Calculated properties

When Ca₃Zn₃Cd (space group Imm2) is calculated with PBEsol, the electronic DOS in a window of about ±0.2 eV centered on the Fermi energy is 0.735 states/eV per atom. When Sc₃Pd₄Zn₂ (space group C2/m) is calculated with PBEsol, the calculated electronic band gap is 0.00 eV.